formula & symmetry & functional & remark & photon energy at which the direct absorption coefficient reaches 1 μm⁻¹ [eV] & calculated absorption onset relative to the band gap [eV] & photon energy at which the direct absorption coefficient reaches 10 μm⁻¹ [eV] & α_dir(589 nm) [per μm] & photovoltaic efficiency limit of a 0.5 μm film from direct optical transitions [%] \\
\hline
CsCO2N5 & C2/c, monoclinic & r2SCAN shifted to the HSE06 gap & - & 4.30 & 0.03 & 4.35 & 0.00 & 0.0 \\
NaTlCrO4 & P21/m, monoclinic & r2SCAN shifted to the HSE06 gap & - & 3.98 & 0.17 & 4.20 & 0.00 & 0.0 \\
C18H26N4O12Zn & P-1 & r2SCAN+rVV10 shifted to the HSE06 gap & - & 4.78 & 0.32 & 4.83 & 0.00 & 0.0 \\
popovite (Cu5O2(AsO4)2) & - & r2SCAN shifted to the HSE06 gap & - & 3.30 & 0.22 & 3.38 & 0.00 & 2.1 \\
C6H10N3O11P2Tb & C2/c & r2SCAN+rVV10 shifted to the HSE06 gap & 4f levels left out & 4.98 & 0.06 & 6.17 & 0.00 & 0.0 \\
C3H9Br3P2 & P21/c, monoclinic & r2SCAN+rVV10 shifted to the HSE06 gap & - & 3.49 & 0.03 & 3.64 & 0.00 & 1.3 \\
As2O3 & P42/n, tetragonal & r2SCAN+rVV10 shifted to the HSE06 gap & - & 4.84 & 0.14 & 5.19 & 0.00 & 0.0 \\
C15H19NO4S & P21, monoclinic & r2SCAN+rVV10 shifted to the HSE06 gap & - & 5.10 & 0.06 & 5.41 & 0.00 & 0.0 \\